First-principles data

At the DD-PBE0 on HSE06 geometries level, the O-S pair (ON–SN) in c-BN (charge +1, spin 1/2, about Cs symmetry, nucleus: B with 4 N at 1.55 to 1.58 Å, 2.3 Å from the atom with the most spin, mean of 2 alike) (remark: this charge is never the stable one) shows a ¹¹B isotropic HFCC of 13.3 MHz, a ¹¹B anisotropic hyperfine constant b (A∥ = a + 2b) of -0.96 MHz, a ¹¹B nuclear quadrupole coupling eQV_zz/h of -0.36 MHz and a spin-up minus spin-down electron count in the atom's Voronoi cell of 0.024 electrons.